Crystal & Case & Method & Remark & Isotropic ¹⁴N hyperfine coupling a [MHz] & Axial ¹⁴N hyperfine coupling b (A∥ = a + 2b) [MHz] & Quadrupole coupling eQVzz/h of ¹⁴N [MHz] & Field-gradient asymmetry η & Net spin on the atom (in its Voronoi cell) [electrons] & Net s spin on the atom (in its PAW sphere) [electrons] \\
\hline
aluminum nitride AlN & sodium atom occupying an aluminum lattice site, charge +2, spin 1, about C3v symmetry, nucleus: N with 3 Al at 1.89 to 1.92 Å and 1 Na at 2.21 Å, with the most spin, mean of 3 alike & DFT-HSE06 & the ground state is unsure; may be spin-contaminated & 9.78 & 18.1 & 5.68 & 0.01 & 0.774 & 0.017 \\